Computed values

[PBEsol on HSE06 geometries] wurtzite GaN (P63mc), interstitial Co, charge +1, spin 1, about C3v symmetry, nucleus: Ga with 4 N at 1.94 to 1.95 Å, 4.06 Å from the atom with the most spin, mean of 3 alike (remark: the isotropic part lacks core polarization): ⁶⁹Ga isotropic hyperfine coupling = 56.0 MHz, b(⁶⁹Ga) (axial hf term, A∥ = a + 2b) = 3.30 MHz